Simulation summary

| formula | system | theory | remark | smallest-magnitude principal component of the indium-115 hyperfine interaction [MHz] | principal ¹¹⁵In hyperfine coupling constant of intermediate magnitude [MHz] | ¹¹⁵In HFC tensor principal value of greatest magnitude [MHz] |
|---|---|---|---|---|---|---|
| m-ZrO₂ | In_Zr, charge 0, spin 1/2, about C1 symmetry, nucleus: In with 6 O at 2.10 to 2.36 Å, part of the defect, 2.5 Å from the atom with the most spin | HSE06 | a lower, rearranged state exists; the isotropic part lacks core polarization | -123 | -130 | -131 |
| bixbyite In₂O₃ | (Mg_In + Mg_In) complex, charge -1, spin 1/2, on the In site with 6 O at a mean 2.18 Å and the In site with 6 O at a mean 2.19 Å, about C1 symmetry, nucleus: In with 6 O at 2.12 to 2.27 Å, 2.27 Å from the atom with the most spin | HSE06 | this charge is never the stable one; the isotropic part lacks core polarization | -63.0 | -64.2 | -72.1 |